Computed values

With r²SCAN on HSE06 geometries, we obtain for a silicon–oxygen defect pair (Si_C–Oᵢ) in 4H-SiC in P6₃mc, No. 186 (4H polytype, charge +1, spin 1/2, on the quasi-cubic site of C, about C1 symmetry, nucleus: C with 4 Si at 1.86 to 1.90 Å, 3.08 Å from the atom with the most spin, mean of 2 alike) (remark: this charge is never the stable one; in a test radical the isotropic part was over 25% off the all-electron value) an isotropic ¹³C hyperfine coupling a of 14.7 MHz and an axial ¹³C hyperfine coupling b (A∥ = a + 2b) of 2.98 MHz.